First-principles data

r2SCAN+rVV10 gives a-Se-Ge-Ga-Te (31 at.% Ge, 11 at.% Ga and 10 at.% Te, balance Se) (remark: a learned potential made the glass) a vibrational specific heat (harmonic, T = 100 K) of 0.216 J g⁻¹ K⁻¹, a vibrational specific heat (harmonic, T = 150 K) of 0.257 J g⁻¹ K⁻¹, a vibrational specific heat (harmonic, T = 200 K) of 0.277 J g⁻¹ K⁻¹, a vibrational specific heat (harmonic, T = 250 K) of 0.287 J g⁻¹ K⁻¹, a vibrational specific heat (harmonic, T = 300 K) of 0.294 J g⁻¹ K⁻¹ and a vibrational specific heat (harmonic, T = 400 K) of 0.300 J g⁻¹ K⁻¹.
r2SCAN+rVV10 predicts that amorphous yttrium zirconium lanthanum oxide (Y0.36Zr0.35La0.29O1.675) (remark: a learned potential made the glass) has a vibrational specific heat (harmonic, T = 500 K) of 0.468 J g⁻¹ K⁻¹ and a vibrational specific heat (harmonic, T = 600 K) of 0.479 J g⁻¹ K⁻¹.